Crystal, Symmetry, System, Theory, Remark, (2+/0) thermodynamic transition level above the valence band edge [eV], (2+/0) thermodynamic transition level below the conduction band edge [eV], (0/2−) thermodynamic transition level above the valence band edge [eV], (0/2−) thermodynamic transition level below the conduction band edge [eV]
CsTmS2, R-3m, interstitial S, hybrid DFT (HSE06), 4f levels left out, 0.45, 2.55, 2.99, 0.01